## AgSe2Y (Pnma), point defect As_Se
r²SCAN+rVV10, against HSE06's band edges results
defect's acceptor level, above the valence-band top: 0.72 eV
defect's deepest level, from the nearer band edge: 0.72 eV

## sodium yttrium oxide (NaYO2) (R-3m), point defect V_Na
r²SCAN, against HSE06's band edges results
defect's acceptor level, above the valence-band top: 1.15 eV
defect's deepest level, from the nearer band edge: 1.15 eV